DFT results

According to r²SCAN+rVV10, BiIrS (P2_13, no. 198) has a bulk modulus B_0 of 144 GPa.

According to r²SCAN+U, Ni2MnTi3(AsO4)6 (R3, no. 146) has a bulk modulus B_0 of 109 GPa.

According to r²SCAN+rVV10, Hf2(PO4)2(SeO4) (Pc, no. 7) has a bulk modulus B_0 of 45 GPa.

According to DFT-r2SCAN, BaTi2O5 (C2) has a bulk modulus B_0 of 132 GPa.

According to DFT-r2SCAN, In6MoO12 (R-3, no. 148) has a bulk modulus B_0 of 172 GPa.

According to DFT-r2SCAN, Er2CuGe4O12 (P-1, no. 2) has a bulk modulus B_0 of 103 GPa.

According to r²SCAN+rVV10, antifluorite sodium sulphide (Fm-3m, no. 225) has a bulk modulus B_0 of 32 GPa. In experiments on it, the bulk modulus is 49.4 GPa (antifluorite, isothermal, literature value used as model input).

At the DFT-r2SCAN level, Rb3Mn2Br7 (I4/mmm) shows a bulk modulus B_0 of 22 GPa.

At the DFT-r2SCAN level, LaHo2S4 (Cmcm, no. 63) shows a bulk modulus B_0 of 81 GPa.

At the DFT-r2SCAN level, Ca3UN4 (I4/mmm, no. 139) shows a bulk modulus B_0 of 125 GPa.

At the DFT-r2SCAN level, Fe4Ge3As (Pm) shows a bulk modulus B_0 of 122 GPa.

At the r²SCAN+rVV10 level, CuInSeS (I2_12_12_1, no. 24) shows a bulk modulus B_0 of 71 GPa.